DFT results

compound & case & method & remark & result \\
\hline
bare Cu(111) & bis(ethylcyclopentadienyl)ruthenium adsorbed on a full inhibitor layer of ethanethiol (bound by EtSH → C2H5S* + ½ H2; 6.1 per nm²), less one molecule per cell,, 1.48 nm² cell & transition-state theory on rev-vdW-DF2//r²SCAN+rVV10 & not checked against measurements; with estimated vibrations & Arrhenius activation energy of molecular desorption (250 °C) 0.57 eV; log10 of the rate constant of molecular desorption in s⁻¹ (150 °C) 11.5; log10 of the rate constant of molecular desorption in s⁻¹ (250 °C) 12.8 \\
Ge (Fd-3m) with Ga on 0.781% of the Ge sites (3.4×10²⁰ cm⁻³) & periodic array of neutral dopants, at the undoped r2SCAN lattice & DFT (r2SCAN) & - & mean linear lattice strain if the cell were freed 0.001 %; linear lattice strain per dopant density 0.03 Å³ \\
OH-containing amorphous SiO₂ (OH/Si molar ratio 1/6, cell composition Si₃₆O₇₅H₆) & one Kr atom, at one cell's lowest site, centred 3.16 Å from the nearest atom of the undisturbed glass, closest contact Kr to O 3.23 Å & r²SCAN on r²SCAN+rVV10 geometries & not checked against measurements; the glass is a bond-switching model & solution energy (from the free gas, negative if bound) 0.04 eV \\
a-In–Ga–Zn–O with cation ratio In:Ga:Zn = 5:1:6 & O atom (bonded to 3 In and 1 Zn; 3.88 Å from the defect) at an O vacancy holding one H (charge +1; as H on metal; the missing O was bonded to 4 In; nearest metals In at 1.9 Å, In at 2.3 Å, In at 2.3 Å, In at 2.4 Å and In at 3.8 Å) & DFT (r2SCAN) & not checked against measurements; a learned potential made the glass; without the cell's charged background, about 0.2 eV higher per unit of positive charge; with the core hole its sign may differ & initial-state O 1s binding-energy shift (relative to its element's mean in the defect-free film) 0.61 eV; initial-state O 1s binding-energy shift (relative to the same atom without the defect) 0.01 eV \\
polar orthorhombic Hf₀.₅Zr₀.₅O₂(111) thin film (space group Pca2_1) with iridium (111) top and bottom electrodes shorted together & 8 cation planes thick, ordered alloy, fcc Ir strained to fit the film, abrupt single-domain model, polarization counted from cubic fluorite, planes counted from the interface that the polarization points away from & r²SCAN+rVV10 & not checked against measurements & out-of-plane polar cation-anion offset in cation plane 7 0.17 Å; out-of-plane polar cation-anion offset in cation plane 8 0.23 Å \\
exchange reaction MoF₆(g) + AlI₃(g) → MoF₅I(g) + AlFI₂(g) & - & PW6B95-D3(BJ)//ωB97X-D3(BJ) & not checked against measurements & reaction enthalpy at 298 K -2.4 kJ/mol \\
gas-phase dissociation In(OAc)3⁺ (rearranged) → In(OAc)2⁺ + OAc & - & ωB97M-V//ωB97X-D3(BJ) & not checked against measurements & dissociation energy at 0 K 1.48 eV \\
gaseous CoS2 & name: cobalt disulfide & B2GP-PLYP-D3(BJ)//ωB97X-D3(BJ) & the doublet is spin-contaminated, so the true gap may differ much; a ground state's spin is unsure & electronic energy of the doublet relative to the sextet 0.02 eV \\
wurtzite Al0.67Sc0.33N with Mg on 8.33% of the cation sites and O on 8.33% of the anion sites & stress-free, one quasi-random Al28Sc16Mg4N44O4 cell & DFT (r2SCAN) & the same calculation in r2SCAN+rVV10 missed its lab check & optical permittivity perpendicular to c 4.84; optical permittivity along c 5.05 \\
amorphous InGaZnO4 & O atom (bonded to 1 In and 2 Ga; to 2 In and 2 Ga without the defect; 2.78 Å from the defect) at interstitial H (charge -1; as a hydroxyl; nearest metals Zn at 2.3 Å, Ga at 2.4 Å, Zn at 2.6 Å, Ga at 2.7 Å and Zn at 2.7 Å) & DFT (r2SCAN) & such values missed their lab check; a learned potential made the glass; the structure isn't a minimum in HSE06; it may ionize in a larger cell; metals trap two of the electrons, and in HSE06 such forms are almost never as stable as charge +1; includes a lasting rearrangement of the glass & quadrupole coupling C_Q of ¹⁷O 4.03 MHz; field-gradient asymmetry η 0.27 \\
gaseous MnBr2 & - & PBE0-D3(BJ) & - & Mn-Br distance (centre to ligand) 2.317 Å; intrinsic atomic orbital charge on the central Mn 1.23 e; Bader charge on the central Mn 1.26 e \\
tetragonal (P42/nmc) HfO2 with W on 6.25% of the cation sites and compensating vacancies on 3.12% of the cation sites & stress-free, one quasi-random Hf29W2O64 cell & r²SCAN+rVV10 & the tetragonal cell is distorted, and is tetragonal only on average; the cell is held, and may deform if free & mean Born effective charge of W 6.50 e; mean Born effective charge of Hf 5.25 e; mean Born effective charge of O -2.58 e \\